When KLaSe$_4$Si (space group No. 4) is calculated with r²SCAN, the magnetic moment per atom is 0.00 μ_B/atom.
We ran HSE on Cs$_2$S$_3$ (space group No. 36) and found that its magnetic moment per atom is 0.00 μ_B/atom.
When AgAl$_7$Ba$_2$ (space group No. 99) is calculated with r²SCAN, the magnetic moment per atom is 0.00 μ_B/atom.
We ran HSE on Li$_2$S$_2$SeSn (space group No. 36) and found that its magnetic moment per atom is 0.00 μ_B/atom.